Computed values

formula & space group & case & functional & result & experiment \\
\hline
cubic Mn3CuC & #221 & - & r2SCAN meta-GGA & volumetric mass density 6.48 g/cc; ΔE vs. competing phases 76 meV atom⁻¹; cohesive energy (E_coh) 4.26 eV/atom; total density of states (TDOS) at EF 0.41 per eV per atom & - \\
orthorhombic gallium bismuthide & #58 & - & r2SCAN+rVV10 & volumetric mass density 7.58 g/cc; cohesive energy (E_coh) 2.72 eV/atom; total density of states (TDOS) at EF 0.05 per eV per atom & - \\
triclinic platinum(III) oxide & #2 & - & r2SCAN meta-GGA & volumetric mass density 11.99 g/cc; ΔE vs. competing phases 92 meV atom⁻¹; cohesive energy (E_coh) 4.48 eV/atom; total density of states (TDOS) at EF 0.45 per eV per atom & - \\
cubic CoPd4Cu3 & #229 & - & r2SCAN meta-GGA & volumetric mass density 10.55 g/cc; ΔE vs. competing phases -2 meV atom⁻¹; cohesive energy (E_coh) 4.20 eV/atom; total density of states (TDOS) at EF 0.49 per eV per atom & - \\
Ag2RhSiSe5 & P21/m & - & r2SCAN+rVV10 & volumetric mass density 5.96 g/cc; ΔE vs. competing phases 48 meV atom⁻¹; cohesive energy (E_coh) 3.74 eV/atom & - \\
orthorhombic LaCu(CO3)2 & #60 & no spin & r2SCAN+rVV10 & volumetric mass density 4.38 g/cc; cohesive energy (E_coh) 6.06 eV/atom & - \\
rhombohedral Nb4C3N & #166 & - & DFT-LDA & volumetric mass density 8.19 g/cc; ΔE vs. competing phases 12 meV atom⁻¹; total density of states (TDOS) at EF 0.30 per eV per atom & - \\
rhombohedral MnTiTe2 & #166 & - & r2SCAN meta-GGA & volumetric mass density 6.01 g/cc; ΔE vs. competing phases 145 meV atom⁻¹; cohesive energy (E_coh) 3.68 eV/atom & - \\
orthorhombic GeMo2N4 & #41 & - & r2SCAN meta-GGA & volumetric mass density 6.72 g/cc & - \\
monoclinic InMoN2 & #12 & no spin & r2SCAN meta-GGA & volumetric mass density 7.81 g/cc; cohesive energy (E_coh) 4.68 eV/atom; total density of states (TDOS) at EF 0.10 per eV per atom & - \\
orthorhombic Nb2VS4 & #59 & - & r2SCAN+rVV10 & volumetric mass density 5.07 g/cc; ΔE vs. competing phases 26 meV atom⁻¹; cohesive energy (E_coh) 5.77 eV/atom; total density of states (TDOS) at EF 0.27 per eV per atom & - \\
monoclinic Li7O2 & #11 & - & r2SCAN meta-GGA & volumetric mass density 1.17 g/cc; ΔE vs. competing phases 14 meV atom⁻¹; cohesive energy (E_coh) 3.17 eV/atom; total density of states (TDOS) at EF 0.16 per eV per atom & - \\
monoclinic TiPt3Sb5 & #4 & - & r2SCAN+rVV10 & volumetric mass density 10.48 g/cc; ΔE vs. competing phases 127 meV atom⁻¹; cohesive energy (E_coh) 4.66 eV/atom & - \\
Ag4Hg3Sn2Se9 & P1 & - & r2SCAN+rVV10 & volumetric mass density 6.79 g/cc; ΔE vs. competing phases 28 meV atom⁻¹; cohesive energy (E_coh) 2.81 eV/atom & - \\
monoclinic arsenic selenide & #12 & - & r2SCAN meta-GGA & volumetric mass density 5.02 g/cc; ΔE vs. competing phases 30 meV atom⁻¹; cohesive energy (E_coh) 2.77 eV/atom & As2Se3 (amorphous): density 4.62 g/cm³ (bulk glass); As2Se3 (phase not stated): cohesive energy 2.93 eV per atom (heats of formation) \\
monoclinic Co2Ni4B & #13 & - & r2SCAN meta-GGA & volumetric mass density 8.68 g/cc; ΔE vs. competing phases 75 meV atom⁻¹; cohesive energy (E_coh) 4.97 eV/atom; total density of states (TDOS) at EF 0.77 per eV per atom & - \\
orthorhombic CrVTe4 & #62 & - & r2SCAN+rVV10 & volumetric mass density 6.49 g/cc; ΔE vs. competing phases 26 meV atom⁻¹; cohesive energy (E_coh) 3.55 eV/atom & - \\
trigonal SrNb & #164 & - & r2SCAN meta-GGA & volumetric mass density 3.81 g/cc; ΔE vs. competing phases 34 meV atom⁻¹; cohesive energy (E_coh) 4.08 eV/atom; total density of states (TDOS) at EF 0.87 per eV per atom & - \\
orthorhombic CuCoAuSe3 & #29 & - & r2SCAN+rVV10 & volumetric mass density 8.81 g/cc; ΔE vs. competing phases 79 meV atom⁻¹; cohesive energy (E_coh) 3.69 eV/atom; total density of states (TDOS) at EF 0.41 per eV per atom & - \\
LiHf2O3(BO3) & Pc & - & r2SCAN meta-GGA & volumetric mass density 7.76 g/cc; cohesive energy (E_coh) 6.97 eV/atom & - \\
YbCrSb & P4/nmm & - & r2SCAN+rVV10 & volumetric mass density 8.25 g/cc; ΔE vs. competing phases 76 meV atom⁻¹; cohesive energy (E_coh) 3.62 eV/atom; total density of states (TDOS) at EF 0.42 per eV per atom & - \\
triclinic Ag2HfTiO5 & #1 & - & r2SCAN meta-GGA & volumetric mass density 7.13 g/cc; ΔE vs. competing phases 42 meV atom⁻¹ & - \\
tetragonal Mn5AgAs2 & #140 & - & r2SCAN+rVV10 & volumetric mass density 6.89 g/cc; ΔE vs. competing phases 157 meV atom⁻¹; cohesive energy (E_coh) 3.46 eV/atom; total density of states (TDOS) at EF 0.52 per eV per atom & - \\
MgCrS2 & C2/c & - & r2SCAN meta-GGA & volumetric mass density 3.37 g/cc; ΔE vs. competing phases 74 meV atom⁻¹; cohesive energy (E_coh) 3.99 eV/atom & - \\
orthorhombic AgTiVO5 & #33 & - & r2SCAN meta-GGA & volumetric mass density 4.28 g/cc; ΔE vs. competing phases 45 meV atom⁻¹; cohesive energy (E_coh) 5.66 eV/atom & - \\
monoclinic Ta2Se5 & #11 & no spin & r2SCAN+rVV10 & volumetric mass density 7.85 g/cc; cohesive energy (E_coh) 5.13 eV/atom; total density of states (TDOS) at EF 0.191 per eV per atom & - \\
monoclinic Ti2TaC & #12 & - & r2SCAN meta-GGA & volumetric mass density 8.27 g/cc; ΔE vs. competing phases 45 meV atom⁻¹; cohesive energy (E_coh) 6.76 eV/atom; total density of states (TDOS) at EF 0.83 per eV per atom & - \\
orthorhombic Mo3Ni2Si3 & #63 & - & r2SCAN meta-GGA & volumetric mass density 7.82 g/cc; ΔE vs. competing phases 93 meV atom⁻¹; cohesive energy (E_coh) 5.42 eV/atom; total density of states (TDOS) at EF 0.59 per eV per atom & - \\
2H-barium cobaltite & - & - & r2SCAN+U & volumetric mass density 6.13 g/cc; ΔE vs. competing phases -28 meV atom⁻¹ & density 6.1 g/cm³ (BaNiO3 type) \\
tetragonal lithium aluminum oxide & #122 & - & r2SCAN meta-GGA & volumetric mass density 2.72 g/cc; ΔE vs. competing phases 30 meV atom⁻¹; cohesive energy (E_coh) 5.65 eV/atom & LiAlO2 (phase not stated): density 2.55 g/cm³ \\
cubic Cs2TlSb & #225 & - & r2SCAN+rVV10 & volumetric mass density 5.66 g/cc; ΔE vs. competing phases 247 meV atom⁻¹; cohesive energy (E_coh) 1.92 eV/atom & - \\
monoclinic Cs5Ca10Br2Cl2F21 & #5 & - & DFT (PBEsol) & volumetric mass density 3.85 g/cc; ΔE vs. competing phases 39 meV atom⁻¹ & - \\